Calculated properties

Al₂In₂N₃P (Cm), (010) facet, 7.0 Å film
functional: HSE06
ionisation energy: 6.03 eV